Computed values

When Li<sub>2</sub>NpN<sub>2</sub> (space group P-3m1, #164) is calculated with r2SCAN, the shear modulus is 77.6 GPa and the Young modulus is 192 GPa. When Na<sub>2</sub>ZnGeO<sub>4</sub> (space group I-4, #82) is calculated with r2SCAN+rVV10, the shear modulus is 25 GPa and the Young modulus is 67 GPa. We ran r2SCAN on YZnAl (space group P6<sub>3</sub>/mmc, #194) and found that its shear modulus is 60 GPa and its Young modulus is 143 GPa. We ran r2SCAN on CeIrGa (space group P-62m, #189) and found that its shear modulus is 41 GPa and its Young modulus is 112 GPa. When Li<sub>2</sub>FeCrO<sub>4</sub> (space group I-4m2, #119) is calculated with r2SCAN+U, the shear modulus is 106 GPa and the Young modulus is 256 GPa. We ran r2SCAN+rVV10 on K<sub>2</sub>Zn<sub>3</sub>As<sub>3</sub> (space group P-62m, #189) and found that its shear modulus is 14 GPa and its Young modulus is 37 GPa. We ran r2SCAN on cerium tetraboride (space group P4/mbm, #127) (NM calculation) and found that its shear modulus is 176 GPa and its Young modulus is 401 GPa. When Hf<sub>2</sub>Al<sub>4</sub>C<sub>5</sub> (space group R-3m, #166) is calculated with r2SCAN, the shear modulus is 144.3 GPa and the Young modulus is 348 GPa. We ran r2SCAN+rVV10 on Tl<sub>2</sub>HgTiTe<sub>4</sub> (space group I-42m, #121) and found that its shear modulus is 14 GPa and its Young modulus is 35 GPa. When TlBiF6 (space group Amm2) is calculated with r2SCAN, the shear modulus is 30 GPa and the Young modulus is 83 GPa. We ran r2SCAN on ThOsIn (space group Pnma, #62) and found that its shear modulus is 31 GPa and its Young modulus is 86 GPa. When CsBaBi (space group F-43m, #216) is calculated with r2SCAN+rVV10, the shear modulus is 5 GPa and the Young modulus is 13.6 GPa. We ran r2SCAN on Ca<sub>2</sub>NiSi<sub>2</sub> (space group Cmcm, #63) and found that its shear modulus is 35 GPa and its Young modulus is 89 GPa. We ran r2SCAN on Sc<sub>2</sub>ZnSi<sub>2</sub> (space group P4/mbm, #127) and found that its shear modulus is 73 GPa and its Young modulus is 177 GPa. We ran r2SCAN on cesium thallium trichloride (space group Fm-3m, #225) and found that its shear modulus is 7 GPa and its Young modulus is 18 GPa. When Li3ScBi2 (space group P-3m1) is calculated with r2SCAN, the shear modulus is 31 GPa and the Young modulus is 75 GPa. We ran r2SCAN on full-Heusler Ni<sub>2</sub>MnSb and found that its shear modulus is 29 GPa and its Young modulus is 81 GPa. We ran r2SCAN+rVV10 on GdIrSn (space group P-62m, #189) and found that its shear modulus is 43 GPa and its Young modulus is 115 GPa. We ran r2SCAN+rVV10 on RbTlBr2 (space group Amm2) and found that its shear modulus is 8 GPa and its Young modulus is 20 GPa. When Na<sub>2</sub>TiWO<sub>4</sub> (space group Pmma, #51) is calculated with r2SCAN, the shear modulus is 117.8 GPa and the Young modulus is 287 GPa. When NbKrBr<sub>5</sub> (space group P-1, #2) is calculated with r2SCAN+rVV10, the shear modulus is 5 GPa and the Young modulus is 14 GPa. When zirconium monoboride (space group Pmmm, #47) is calculated with PBE, the shear modulus is 121.2 GPa and the Young modulus is 290 GPa. When CoGeO3(OH) (space group P21) (no spin) is calculated with r2SCAN, the shear modulus is 154 GPa and the Young modulus is 377 GPa. We ran r2SCAN on SrCdSn (space group P6<sub>3</sub>mc, #186) and found that its shear modulus is 29.7 GPa and its Young modulus is 71.6 GPa.